Simulation summary

Crystal, System, Theory, Ionization potential (IP) [eV]
chalcopyrite GaCuSe₂, "(110) facet, 7.9-Å-thick slab", vdW-DF2, 5.31